According to r²SCAN, Hg3 Se1 Te2 (C2) has a formation energy per atom of -0.18 eV/atom. According to PET-OMat-S (machine-learned potential), TiVCr2N4 (Pmm2) has a formation energy per atom of -0.93 eV/atom. According to HSE, Cu1 Fe1 Hf2 (P4/mmm) has a formation energy per atom of 0.05 eV/atom. At the GGA-PBEsol level, Cu2 Nb1 Ti3 (P4/mmm) shows a formation energy per atom of -0.02 eV/atom. According to HSE06+D3(BJ), C8H6Te2 (P2_1/c) has a formation energy per atom of 0.23 eV/atom. At the MS-B86bl level, C23H12F3NO6Te4 (P-1) (remark: doubtful: it includes the strain energy of another functional's geometry) shows a formation energy per atom of -0.20 eV/atom. At the HSE06+D3(BJ) level, ZrPt2Se6 (C2/m) (remark: doubtful: it includes the strain energy of another functional's geometry) shows a formation energy per atom of -0.75 eV/atom. According to SevenNet-l3i5 (machine-learned potential), Cu1 O2 Pb1 (Cmmm) has a formation energy per atom of -0.72 eV/atom.